First-principles data

We ran r2SCAN+rVV10 on a-Si0.57C0.37H0.06 (density 2.329 g/cm³) (remark: a learned potential made the glass) and found that its p is -7.0 GPa. We ran r2SCAN+rVV10 on a-Si0.16C0.58N0.14H0.12 (density 2.920 g/cm³) (remark: a learned potential made the glass; the glass is under strong stress; the alloy has partly unmixed) and found that its p is 13.1 GPa. We ran r2SCAN+rVV10 on a-Si0.89H0.11 (density 2.263 g/cm³) (remark: a learned potential made the glass) and found that its p is 2.2 GPa. When a-Si0.421N0.502H0.077 (density 2.9 g/cm³) is calculated with r2SCAN+rVV10 (remark: a learned potential made the glass), the p is -2.4 GPa. We ran r2SCAN+rVV10 on a-C41Si59 (density 2.500 g/cm³) (remark: a learned potential made the glass) and found that its p is -8.4 GPa. We ran r2SCAN+rVV10 on a-Si0.11C0.52H0.37 (density 1.723 g/cm³) (remark: a learned potential made the glass) and found that its p is 1.6 GPa. When amorphous Si51C28N15H6 at 2.191 g/cm³ is calculated with r2SCAN+rVV10 (remark: a learned potential made the glass), the p is -7.0 GPa. We ran r2SCAN+rVV10 on amorphous C72H28 at 2.498 g/cm³ (remark: a learned potential made the glass; the glass is under strong stress) and found that its p is 15.7 GPa. We ran r2SCAN+rVV10 on a-C59N18Si23 (density 2.581 g/cm³) (remark: a learned potential made the glass) and found that its p is -2.4 GPa. We ran r2SCAN+rVV10 on a-B0.64N0.29H0.07 (density 3.092 g/cm³) (remark: a learned potential made the glass; the glass is under strong stress) and found that its p is 25.5 GPa. When amorphous C82Si18 at 2.303 g/cm³ is calculated with r2SCAN+rVV10 (remark: a learned potential made the glass), the p is -2.2 GPa. When a-N36Si64 (density 2.362 g/cm³) is calculated with r2SCAN+rVV10 (remark: a learned potential made the glass), the p is -5.7 GPa. We ran r2SCAN+rVV10 on a-Si64C26O10 (density 2.358 g/cm³) (remark: a learned potential made the glass) and found that its p is -5.4 GPa. We ran r2SCAN+rVV10 on a-B9Si91 (density 2.336 g/cm³) (remark: a learned potential made the glass) and found that its p is -0.6 GPa. We ran r2SCAN+rVV10 on amorphous Si53N30H17 at 2.178 g/cm³ (remark: a learned potential made the glass) and found that its p is -1.8 GPa. When amorphous C38Si37H25 at 1.793 g/cm³ is calculated with r2SCAN+rVV10 (remark: a learned potential made the glass), the p is -2.1 GPa. When a-Si0.34N0.28H0.38 (density 1.779 g/cm³) is calculated with r2SCAN+rVV10 (remark: a learned potential made the glass), the p is -0.6 GPa. When amorphous Si91N9 at 2.351 g/cm³ is calculated with r2SCAN+rVV10 (remark: a learned potential made the glass), the p is -1.0 GPa. When a-Si0.79N0.14H0.07 (density 2.344 g/cm³) is calculated with r2SCAN+rVV10 (remark: a learned potential made the glass), the p is -0.4 GPa. When amorphous B55N23H22 at 2.413 g/cm³ is calculated with r2SCAN+rVV10 (remark: a learned potential made the glass), the p is 9.2 GPa. When a-B17C64Si19 (density 2.982 g/cm³) is calculated with r2SCAN+rVV10 (remark: a learned potential made the glass), the p is 9.9 GPa. When amorphous Si57H26N17 at 2.455 g/cm³ is calculated with r2SCAN+rVV10 (remark: a learned potential made the glass), the p is 5.9 GPa. We ran r2SCAN+rVV10 on amorphous B45N45H10 at 2.559 g/cm³ (remark: a learned potential made the glass) and found that its p is 4.9 GPa. When a-B0.57N0.38H0.05 (density 3.420 g/cm³) is calculated with r2SCAN+rVV10 (remark: a learned potential made the glass; the glass is under strong stress), the p is 44.8 GPa. We ran r2SCAN+rVV10 on a-Si0.52B0.07C0.23H0.18 (density 1.902 g/cm³) (remark: a learned potential made the glass) and found that its p is -3.7 GPa. When a-Si64C29O7 (density 2.610 g/cm³) is calculated with r2SCAN+rVV10 (remark: a learned potential made the glass), the p is -3.6 GPa. We ran r2SCAN+rVV10 on a-C76Si14O10 (density 2.637 g/cm³) (remark: a learned potential made the glass) and found that its p is 2.2 GPa. When a-B18C64Si18 (density 2.051 g/cm³) is calculated with r2SCAN+rVV10 (remark: a learned potential made the glass), the p is -4.2 GPa. When a-N26Si74 (density 2.586 g/cm³) is calculated with r2SCAN+rVV10 (remark: a learned potential made the glass), the p is 0.6 GPa. When a-Si0.8N0.2 (density 2.373 g/cm³) is calculated with r2SCAN+rVV10 (remark: a learned potential made the glass), the p is -2.2 GPa. When a-C0.78H0.22 (density 2.063 g/cm³) is calculated with r2SCAN+rVV10 (remark: a learned potential made the glass), the p is 1.8 GPa. When amorphous Si64H27N9 at 2.093 g/cm³ is calculated with r2SCAN+rVV10 (remark: a learned potential made the glass), the p is 1.2 GPa.